DFT results

Crystal & System & Method & Remark & Quadrupole coupling C_Q of ⁶⁷Zn [MHz] & Field-gradient asymmetry η \\
\hline
amorphous In-Zn oxide (In:Zn = 1:3) & Zn atom (neighbours O at 1.97, 2.02 and 2.07 Å; H at 1.61 Å; nearest metal Zn at 2.90 Å; 1.61 Å from the defect) at interstitial H (charge -1; as H on metal; nearest metals Zn at 1.6 Å, Zn at 1.9 Å, In at 2.9 Å, Zn at 3.0 Å and Zn at 3.0 Å) & LAK on r2SCAN geometries & such values missed their lab check; a learned potential made the glass; usually not the lowest form at this charge & -15.7 & 0.42 \\